Crystal	Case	Functional	Remark	Stable charge state (EF at VBM of orthorhombic Hf0.5Zr0.5O2) [e]	Equilibrium defect charge state for EF at the orthorhombic Hf0.5Zr0.5O2 CBM [e]
V_O near the orthorhombic Hf0.5Zr0.5O2(100)/amorphous Al2O3 interface	in orthorhombic Hf0.5Zr0.5O2, 2.1 Å from interface 2, at a mixed 1Hf/2Zr coordinated site	TASK	one site in one model; shallow levels aren't counted	2	-2
V_O–F complex near the o-Hf0.5Zr0.5O2(100)/a-SiO2 interface	distance from interface 1 into the amorphous SiO2: 5.7 Å	DFT-r2SCAN	one site in one model; shallow levels aren't counted	1	0.00